compound, symmetry, case, theory, remark, result, measured
ordered Sr1.75Ca0.25MnGe2OS6, Cm, -, r2SCAN, -, shear modulus μ 20 GPa; E-modulus 53 GPa, -
orthorhombic Cu2GeSe3, -, -, r2SCAN+rVV10, -, magnetic moment 0.00 μB/atom, -
Bi2 O3, P-42_1c, start: r²SCAN, GW (G0W0@r2SCAN), -, theoretical energy band gap 3.16 eV, "band gap = 2.58 eV (β, tetragonal)"
Bi4 Sc5 Te1, I4/m, -, r2SCAN+rVV10, -, elongation of the Wulff shape 1; flatness of the equilibrium crystal shape 1; area-weighted mean surface energy from the Wulff construction 0.623 J/m^2; formation energy ΔEf for a 5 nm crystallite -0.809 eV/atom; equilibrium crystal shape (ECS) sphericity Ψ 0.81, -
Pb2InI5, I4/mcm, -, rev-vdW-DF2, -, V/N 37.0 Å3/atom, -
Co1 Fe6 Ge1, R-3m, -, r2SCAN, -, V/N 11.8 Å3/atom, -
Mn1 Ni7, Fm-3m, -, PBEsol, -, K0 219 GPa, -
C6 Hf1 Nb5, C2/m, oxygen dissolved at low concentration, r2SCAN, -, enthalpy of solution of O substituting for C -3.36 eV; solution energy of O on the C site at saturation 1.22 eV; O_C defect relaxation volume ΔV_rel 1.3 Å3, -
Zr3Co2Ge3, Cmcm, interstitial O, r2SCAN, -, O binding energy (one added atom) 4.61 eV; volume occupied by a single inserted O atom 5.2 Å3; net spin moment change of the simulation cell after inserting one oxygen atom 0.91 μ_B, -
GaSiO3, P43212, (001) surface, r2SCAN+rVV10, -, semilocal IP 6.02 eV; electron affinity (semilocal DFT) 2.34 eV, -
B3 Co1 W3(1 3 1), Cmcm, NM calculation, r2SCAN, -, surface energy σ 3.38 J/m^2, -
Br16 Ca5 Ga1 Pb2, Cm, -, HSEsol, -, maximum magnetic moment on an individual atom 0.32 μ_B; μ0M 0.00 T; ferromagnetic stabilization energy relative to the lowest competing magnetic order -39 meV per magnetic atom, -
Hf1 Si1 Ti1, I4/mmm, NM calculation, r2SCAN, -, V/N 17.1 Å3/atom, -
Cu2 In2 S5 Zn1, C222_1, -, DD-RSH-CAM with spin-orbit coupling, -, theoretical energy band gap 1.99 eV, -
Ca16 Fe1 O32 Si7, P1, -, r2SCAN0, the magnetic order is undecided, maximum magnetic moment on an individual atom 3.00 μ_B; μ0M 0.07 T, -
Mg1 Mo2 O10 P2, P1, -, r2SCAN+U, -, V/N 12.5 Å3/atom, -
LiTb16P15, Im-3m, (100) surface, r2SCAN, -, surface energy σ 0.79 J/m^2, -
Ag16 Ge8 Hg7 Nb1 S32, P1, -, r2SCAN, -, V/N 23.2 Å3/atom, -
Sc5GeTe5, C2/m, -, r2SCAN+rVV10, -, V/N 26.2 Å3/atom, -
As1 Bi3 O36 Ta12(0 0 1), Cm, -, r2SCAN, -, surface energy σ 0.85 J/m^2, -
Gd3 O12 Sb5, I-43m, -, r2SCAN, -, D_calc 6.55 g/cm^3; energy relative to the most stable decomposition products -43 meV per atom; cohesive energy Ec 5.31 eV/atom, -
SrPt4As6, C2/c, -, r2SCAN+rVV10, -, magnetic moment 0.00 μB/atom, -
wolframite InTaO4, P2/c, -, G0W0 with spin-orbit coupling, -, theoretical energy band gap 5.70 eV, -
Ba1 Lu2 O5 Zn1, Pnma, -, HSE06, -, theoretical minimum direct band gap 4.65 eV, -